Computed values

GGA-PBEsol run on Ru2CuO6 (#136) (remark: without LO-TO splitting) finished: highest optical phonon frequency at Γ = 744 1/cm
GGA-PBEsol run on Au6AgSn8 (R-3) (remark: without LO-TO splitting) finished: highest optical phonon frequency at Γ = 154 1/cm
GGA-PBEsol run on BaAg2Al2 (I4/mmm) (remark: without LO-TO splitting) finished: highest optical phonon frequency at Γ = 229 1/cm
SevenNet-0 (machine-learned potential) run on InAlS2 (#12) (remark: without LO-TO splitting) finished: highest optical phonon frequency at Γ = 453 1/cm
PET-MAD-S 1.6 (machine-learned potential) run on MgHg2ZnTe4 (R3m) (remark: without LO-TO splitting) finished: highest optical phonon frequency at Γ = 269 1/cm
PET-OMat-S (machine-learned potential) run on FeCo4Ni8 (C2/m) (remark: without LO-TO splitting) finished: highest optical phonon frequency at Γ = 278 1/cm
MACE-MPA-0+D3(BJ) (machine-learned potential) run on CaThI6 (C2/m) (remark: without LO-TO splitting) finished: highest optical phonon frequency at Γ = 192 1/cm
GGA-PBEsol run on Sr3As2 (strontium arsenide) (#164) (remark: without LO-TO splitting) finished: highest optical phonon frequency at Γ = 160 1/cm
GGA-PBEsol run on CaCoNi2Ga4 (#166) (remark: without LO-TO splitting) finished: highest optical phonon frequency at Γ = 251 1/cm
PET-OMat-S (machine-learned potential) run on ScPd2Ga (#194) (remark: without LO-TO splitting) finished: highest optical phonon frequency at Γ = 205 1/cm
GGA-PBEsol run on Sc4SbTe3 (#139) (remark: without LO-TO splitting) finished: highest optical phonon frequency at Γ = 223 1/cm
PET-MAD-S 1.6 (machine-learned potential) run on SrGeF6 (strontium hexafluorogermanate) (#166) (remark: without LO-TO splitting) finished: highest optical phonon frequency at Γ = 638 1/cm
SevenNet-l3i5 (machine-learned potential) run on Nb4Pt (#69) (remark: without LO-TO splitting) finished: highest optical phonon frequency at Γ = 198 1/cm
PET-OMAD-S (machine-learned potential) run on PtCuAl4 (C2/m) (remark: without LO-TO splitting) finished: highest optical phonon frequency at Γ = 312 1/cm
MACE-MPA-0 (machine-learned potential) run on Zr3C2N (P-3m1) (remark: without LO-TO splitting) finished: highest optical phonon frequency at Γ = 591 1/cm
GGA-PBEsol run on FrRb2TaTe4 (#121) (remark: without LO-TO splitting) finished: highest optical phonon frequency at Γ = 210 1/cm